Computed values

LAK on r2SCAN geometries run on amorphous InGaZnO4 (cooled at 3 K/ps), O atom (bonded to 3 Ga; 3.21 Å from the defect) at an O vacancy holding one H (charge +1; as H on metal; the missing O was bonded to 2 In and 1 Zn; nearest metals Zn at 2.1 Å, In at 2.1 Å, In at 2.1 Å, Ga at 3.0 Å and Zn at 3.5 Å) (remark: such values missed their lab check; a learned potential made the glass) finished: ¹⁷O quadrupole coupling C_Q (eQV_zz/h) = 5.80 MHz